Computed values

PBEsol predicts that the Al vacancy next to a substitutional Hf impurity at the Al site in wurtzite aluminum nitride in #186 (in the lowest-energy configuration along its migration path) (remark: a rival form or path lies close; not checked against measurements) has a defect relaxation volume in charge state -2 at EF = E_VBM of 8.8 Å^3 and a relaxation volume in charge state -2 with the Fermi level at the conduction band minimum of -4.4 Å^3. DD-r²SCAN gives an interstitial Tc atom in diamond cubic silicon (charge-state-specific ground-state geometry) a defect relaxation volume in charge state +1 at EF = E_VBM of 2.1 Å^3, a relaxation volume in charge state +1 with the Fermi level at the conduction band minimum of -0.6 Å^3, a formation energy shift per percent of tensile biaxial (001) strain, q = +1, at EF = EV of -16 meV/% and a strain derivative of the defect formation energy under uniaxial tension along [110], charge state +1, Fermi level at the VBM of -8 meV/%. HSE06 gives Mn on Si's site in 4H-SiC in P63mc (in its lowest form at each charge) (remark: not checked against measurements) a defect relaxation volume in charge state -1 at EF = E_VBM of 5.2 Å^3, a relaxation volume in charge state -1 with the Fermi level at the conduction band minimum of 4.9 Å^3, a formation energy shift per percent of tensile biaxial (001) strain, q = -1, at EF = EV of -178 meV/% and a strain derivative of the defect formation energy under uniaxial tension along [100], charge state -1, Fermi level at the VBM of -70 meV/%. HSE06 predicts that a substitutional Au impurity at the Ga site in β-gallium oxide (charge-state-specific ground-state geometry) (remark: not checked against measurements) has a defect relaxation volume in charge state +2 at EF = E_VBM of 4.2 Å^3, a relaxation volume in charge state +2 with the Fermi level at the conduction band minimum of 19.0 Å^3, a formation energy shift per percent of tensile biaxial (001) strain, q = +2, at EF = EV of -59 meV/% and a strain derivative of the defect formation energy under uniaxial tension along [100], charge state +2, Fermi level at the VBM of 11 meV/%. DD-r²SCAN gives a substitutional N impurity at the O site next to a substitutional Mg impurity at the Hf site in monoclinic hafnium oxide (charge-state-specific ground-state geometry) (remark: not checked against measurements) a defect relaxation volume in charge state +2 at EF = E_VBM of 3.8 Å^3 and a relaxation volume in charge state +2 with the Fermi level at the conduction band minimum of 6.3 Å^3. HSE06 gives an interstitial F atom next to a substitutional Li impurity at the Ga site in hexagonal gallium nitride (charge-state-specific ground-state geometry) (remark: not checked against measurements) a defect relaxation volume in charge state -1 at EF = E_VBM of 9.1 Å^3, a relaxation volume in charge state -1 with the Fermi level at the conduction band minimum of 3.0 Å^3, a formation energy shift per percent of tensile biaxial (001) strain, q = -1, at EF = EV of -51 meV/%, a minimum ∂E_form/∂ε over orientations, uniaxial tension along [100] with lateral relaxation, charge state -1, Fermi level at Ev of -22 meV/% and a maximum strain derivative of the defect formation energy over orientations, uniaxial tension along [100], charge state -1, Fermi level at the VBM of -8 meV/%. HSE06 gives a substitutional S impurity at the O site in bixbyite indium oxide (charge-state-specific ground-state geometry) (remark: not checked against measurements) a defect relaxation volume in charge state +2 at EF = E_VBM of 15.4 Å^3, a relaxation volume in charge state +2 with the Fermi level at the conduction band minimum of 27.3 Å^3, a minimum dE_f/dε over defect orientations for biaxial tensile strain in the (001) plane, q = +2, EF at the VBM of -250 meV/%, a biaxial strain coefficient of the defect formation energy ((001) plane, tensile positive), highest value over all orientations, charge state +2, Fermi energy at the valence-band edge of -25 meV/%, a minimum ∂E_form/∂ε over orientations, uniaxial tension along [110] with lateral relaxation, charge state +2, Fermi level at Ev of -109 meV/% and a maximum strain derivative of the defect formation energy over orientations, uniaxial tension along [110], charge state +2, Fermi level at the VBM of 20 meV/%.